| crystal | space group | theory | lowest ω_opt(Γ) (< 0 if imaginary) [cm^-1] |
|---|---|---|---|
| Ge3 O8 Ti1 | C2/m, #12 | DFT (PBE) | 109.7 |